Calculated properties

Crystal	Method	Remark	Si-I bond length in the transition state (breaking bond) [Å]	TS imaginary mode frequency with a frozen slab (absolute value) [cm^-1]	net atomic Bader charges summed over the adsorbate in the transition state [e]	ZPE correction to E_a,fwd [eV]
*SiBr₃I → *SiBr₃ + *I on Mo₅Si₃(110) (Si-terminated)	rev-vdW-DF2	DFT didn't follow the whole path	2.86	29	-0.29	-0.01
the reaction SiI2OCH(CH2N(CH3)2)(CH3)* → SiIOCH(CH2N(CH3)2)(CH3)* + I* on Ni/Si-terminated NiSi(010) (axes b < a < c)	rev-vdW-DF2	the surface itself rearranges	2.81	114	-0.38	-0.01